First-principles data

* PaSeCl2 in P21/m: r2SCAN+rVV10 b-axis electron effective mass 6.3 m0
* antimony pentafluoride (SbF5) in #87: r2SCAN+rVV10 electron eff. mass (ab plane) 0.94 m0, conduction-band effective mass along c 0.67 m0
* BaAgInSe3 in P21/m: r2SCAN+rVV10 b-axis electron effective mass 0.17 m0, m_e* (13° from [001]) 0.20 m0, m_e* (13° from a*) 0.21 m0
* AcHICl in #160: r2SCAN+rVV10 electron eff. mass (ab plane) 0.59 m0, conduction-band effective mass along c 1.3 m0
* Mg2AgK3Cl9 in #12: r2SCAN+rVV10 b-axis electron effective mass 1.0 m0, effective electron mass at 5° to the ab-plane normal 1.7 m0, effective mass of electrons at an angle of 5° to the crystallographic a axis 7.4 m0
* AgCsH2I4 in #23: r2SCAN+rVV10 electron effective mass along a 0.30 m0, b-axis electron effective mass 0.42 m0, conduction-band effective mass along c 0.44 m0
* FeCaCs2I6 in #12: r2SCAN+U+rVV10 m_e* (6° from a*) 18 m0, b-axis electron effective mass 49 m0
* Ga4O9B2 in #12: DFT (r2SCAN) b-axis electron effective mass 0.38 m0, m_e* (16° from a*) 0.46 m0, m_e* (16° from [001]) 0.48 m0
* C8H4BrN2OTl in #14: r2SCAN+rVV10 b-axis electron effective mass 1.8 m0, effective mass of electrons at an angle of 2° to the crystallographic a axis 18 m0
* GaFeCaO4 in #63: r2SCAN+U b-axis electron effective mass 4.8 m0, electron effective mass along a 10 m0
* VY3Li3S8 in #166: DFT (r2SCAN) electron eff. mass (ab plane) 8.3 m0, conduction-band effective mass along c 24 m0
* Ag2SrBaAs2 in #164: r2SCAN+rVV10 electron eff. mass (ab plane) 0.054 m0, conduction-band effective mass along c 0.46 m0
* Sm4HoN5 in I4: DFT (r2SCAN) electron eff. mass (ab plane) 0.11 m0, conduction-band effective mass along c 1.1 m0
* V2PbCl6 in #162: r2SCAN+U+rVV10 electron eff. mass (ab plane) 1.6 m0, conduction-band effective mass along c 0.86 m0
* Ni3Mn3Te2O16 in Cm: r2SCAN+U b-axis electron effective mass 1.1 m0, electron effective mass along a 6.1 m0
* SnInAuSe3 in #63: r2SCAN+rVV10 electron effective mass along a 0.30 m0, conduction-band effective mass along c 0.37 m0, b-axis electron effective mass 0.56 m0